DFT results

With r²SCAN+rVV10, we obtain for an anatase-based superlattice with TiO2 and SiO2 layers parallel to the (001) plane (5/1 cation monolayers per period, unstressed, I-4m2 phase, axes as in the undistorted anatase cell, a ≤ b) (remark: not checked against measurements; functionals give different space groups) an ionic polarization from formal charges of 0.0 μC/cm².

With r²SCAN+rVV10, we obtain for an anatase cell of 12 TiO2 units with 4 Mg and 8 Sb occupying Ti positions (lowest-energy arrangement identified, unstressed, Cm, a ≤ b in the ideal anatase setting) (remark: not checked against measurements; includes local shifts around the defects) an ionic polarization from formal charges of 2.4 μC/cm².

With LDA, we obtain for Ruddlesden-Popper-type Sr5Ti4O13 with lead substituting for 1 of the strontium atoms in 2 formula units (relaxed to zero stress, space group P1, axes of the undistorted Ruddlesden-Popper cell, a ≤ b) (remark: not checked against measurements; the cell is polar, so this may be a frozen ferroelectric's response; includes local shifts around the defects) an ionic polarization from formal charges of 3.5 μC/cm².

Calculations on TiO2:Sc (rutile, 2 Sc_Ti + 1 V_O in 8 f.u.) (lowest arrangement found, (110) film clamped to the lattice of IrO2, space group Imm2, the ideal rutile cell's axes a ≤ b) with LDA (remark: not checked against measurements; for one orientation of the dopants; the film keeps a shear from its dopants' order; undoped rutile TiO2 comes out much too soft; includes local shifts around the defects) yield an ionic polarization from formal charges of 10.1 μC/cm².